r2SCAN on r2SCAN+rVV10 geometries gives a surface O atom (bonded to Si, and to Ta of the adsorbate; 0.3 Å below the adsorbate-free surface's top heavy atom) beside the adsorbed product of the step O-TaCl4* + AlMe3 → O-TaMeCl3* + AlMe2Cl (earlier: TaCl5 binds at O-H and loses Cl as HCl) on α-cristobalite SiO<sub>2</sub>(101) surface with 4.9 single silanol groups per nm² (adsorbed at an areal density of 0.61/nm²) (remark: the product may have lower forms) a ground-state Bader charge of O of -1.35 e and a Bader atomic charge q(O) in the core-hole final state, hole charge counted of -0.81 e.
r2SCAN on r2SCAN+rVV10 geometries predicts that an O atom (in C2H3O2; bonded to C, and to Hf of the surface) of reacted acetic acid (split into C2H3O2 (on Hf) and H (on O)) on hydroxylated (001) face of monoclinic-phase HfO<sub>2</sub> bearing 7.6 bridging OH groups per square nanometer (adsorbed at an areal density of 0.95/nm²) (remark: other products may be lower) has a ground-state Bader charge of O of -1.27 e, a Bader atomic charge q(O) in the core-hole final state, hole charge counted of -0.74 e and a screening electrons gained by the adsorbate with the core hole (Bader count, which overstates charge transfer) of 0.18.